Simulation summary

With transition-state theory on r2SCAN+rVV10, we obtain for the reaction MoO2Cl2 → MoO2Cl2* (between the inhibitors) at a full inhibitor layer of butylsilane (bound by SiH3(nBu) → SiC4H11* + ½ H2; 5.6 per nm²) on bare TiN(100) (1.78 nm² cell, gas at 10 Pa) (remark: not checked against measurements; from a constrained structure, not a true saddle; the reference layer relaxed to a lower form; the top may be a constrained point on the way into the layer; with estimated vibrations) an activation energy for reaction out of the adsorbed state from the Arrhenius equation at 400 °C of 3.02 eV, a log10 of the prefactor of the reaction from the adsorbed state in s⁻¹ at 400 °C of 12.2, a lg(k/s⁻¹) for the reaction starting from the adsorbed state, 400 °C of -10.5, a log10 of the reverse rate constant in s⁻¹ at 400 °C of -37.3 and a log10 of the fraction of impinging molecules that react at 400 °C of -25.7. With transition-state theory on HSE06-D3(BJ)//r2SCAN+rVV10, we obtain for the reaction O-H* + Ru(EtCp)2 → O-Ru(EtCp)* + EtCpH (Ru(EtCp)2 = bis(ethylcyclopentadienyl)ruthenium) on aminated monoclinic HfO2(001), with 3.8 bridging NH2 and 3.8 bridging OH per nm² (1.06 nm² cell, gas at 10 Pa) (remark: r2SCAN+rVV10 missed its lab check on sticking probabilities; a higher saddle may lie on the way; crowded by its periodic images; the slab has a lower form) an activation energy for reaction out of the adsorbed state from the Arrhenius equation at 250 °C of 2.45 eV, a lg(k/s⁻¹) for the reaction starting from the adsorbed state, 250 °C of -10.5, a log10 of the reverse rate constant in s⁻¹ at 250 °C of 7.1 and a log10 of the fraction of impinging molecules that react at 250 °C of -17.8.